Simulation summary

When a scandium dopant on a magnesium site (Sc_Mg) in chalcopyrite MgSiP2 (1 in 16) is calculated with PBEsol (remark: doubtful: the moment doesn't fit the electron count, so bands are partly filled on this k-mesh), the net spin magnetisation per cell is 0.750 μB and the largest single-site spin moment (m_max) is 0.271 μB.
When a lutetium dopant on a tin site (Lu_Sn) in tetragonal SnS2 (I4_1/amd) (1 in 8) is calculated with LDA (remark: doubtful), the net spin magnetisation per cell is 0.000 μB and the largest single-site spin moment (m_max) is 0.000 μB.